Simulation summary

1. In₆Ni₆Sc (No. 71): r2SCAN In 5p orbital occupancy per atom 2.3, indium 5p band centre (filled states only, Fermi level at zero) -3.61 eV